Compound, Space group, Case, Functional, Ionization potential [eV]
KAg₃Se₂, No. 12, "(110) slab, 4.2 Å film", GGA-PBE, 4.8